Calculated properties

formula & symmetry & case & functional & remark & DOS near EF (about ±0.4 eV) [states/eV per atom] \\
\hline
Ta₈Au intermetallic & C2/m, #12 & - & HSE06 & - & 0.636 \\
LuAlLa₆O₂ (lutetium aluminum lanthanum oxide) & Pmma, #51 & - & r2SCAN & - & 0.828 \\
Y₂Pd₂Ga₃ intermetallic & C2/m, #12 & neutral vacancy on the palladium sublattice (V_Pd), periodic cell with 28 atoms & rSCAN & - & 0.559 \\
SrCaCu₄Al₆ intermetallic & P6/mmm, #191 & - & HSE06 & doubtful & 0.220 \\